First-principles data

[DFT-PBEsol] Zr₅Al₃ (I4/mcm), -0.75% uniaxial strain along [001]: total energy per atom referenced to zero strain = 0.613 meV per atom, stress along the uniaxial loading direction (positive for tension) = -1.174 GPa
[PET-OMAD-S (machine-learned potential)] CaPtGa₆ (P4/mmm), +1% biaxial strain in the (001) plane: total energy per atom referenced to zero strain = 0.650 meV per atom, average in-plane stress (σxx + σyy)/2 (tensile > 0) = 0.564 GPa
[DFT-r2SCAN] ZrTi₂VC₄ (C2/m), -1.2% biaxial strain in the (001) plane: total energy per atom referenced to zero strain = 5.730 meV per atom, average in-plane stress (σxx + σyy)/2 (tensile > 0) = -7.170 GPa
[SCAN] cubic Mg₂Ge, +1% biaxial strain in the (111) plane: total energy per atom referenced to zero strain = 1.519 meV per atom, average in-plane stress (σxx + σyy)/2 (tensile > 0) = 1.269 GPa
[MACE-MPA-0 (machine-learned potential)] Ba3Sc2Cu2O5S2 (I4/mmm), +0.5% biaxial strain in the (110) plane: total energy per atom referenced to zero strain = 0.401 meV per atom, average in-plane stress (σxx + σyy)/2 (tensile > 0) = 0.761 GPa
[PET-OMat-S (machine-learned potential)] In₆N₂P₃Sb (Pm), +1% biaxial strain in the (010) plane, other dimensions held: total energy per atom referenced to zero strain = 2.234 meV per atom, average in-plane stress (σxx + σyy)/2 (tensile > 0) = 1.466 GPa
[MACE-MPA-0 (machine-learned potential)] hexagonal-diamond Ge (P63/mmc), +4.5% shear strain between [0001] and [1-100]: total energy per atom referenced to zero strain = 6.091 meV per atom, shear component of the stress tensor = 1.813 GPa
[GFN1-xTB (tight binding)] ordered Ga₀.₈Al₀.₂P (R3m), +0.8% biaxial strain in the (0001) plane: total energy per atom referenced to zero strain = 1.316 meV per atom, average in-plane stress (σxx + σyy)/2 (tensile > 0) = 1.172 GPa